[PBEsol] HfTaCN in R3m, rhombohedral: D(E) averaged from about 0.2 eV below to about 0.2 eV above EF = 0.289 states/eV per atom, average Fermi velocity = 7.847 10⁵ m/s
[PBEsol] gamma-molybdenum monocarbide in P-6m2, hexagonal, (11-20) slab, film 5.8 angstroms in thickness: D(E) averaged from about 0.2 eV below to about 0.2 eV above EF = 0.559 states/eV per atom
[PBEsol] TiSi (titanium monosilicide) in Cmmm, orthorhombic, (100) slab, film 10.9 angstroms in thickness: D(E) averaged from about 0.2 eV below to about 0.2 eV above EF = 0.638 states/eV per atom
[rSCAN] CoCuSi2 in Pmn21, orthorhombic, (010) slab, film 10.4 angstroms in thickness: D(E) averaged from about 0.2 eV below to about 0.2 eV above EF = 0.358 states/eV per atom